Simulation summary

We ran ωB97M-V//ωB97X-D3(BJ) on gaseous RhF(NH2) (name: amidofluororhodium) and found that its Rh 4d character of the excess-electron orbital in the relaxed anion is 50 %, its Rh 5s character of the excess-electron orbital in the relaxed anion is 39 %, its N 2p character of the excess-electron orbital in the relaxed anion is 6 % and its RMS orbital radius of the additional electron in the relaxed negative ion is 1.6 Å.
When gaseous Rh(MeCp)2 (name: bis(methylcyclopentadienyl)rhodium) is calculated with ωB97M-V//ωB97X-D3(BJ) (remark: a ground state's spin is unsure), the Rh 4d character of the excess-electron orbital in the relaxed anion is 52 %, the C 2p character of the excess-electron orbital in the relaxed anion is 47 % and the RMS orbital radius of the additional electron in the relaxed negative ion is 2.1 Å.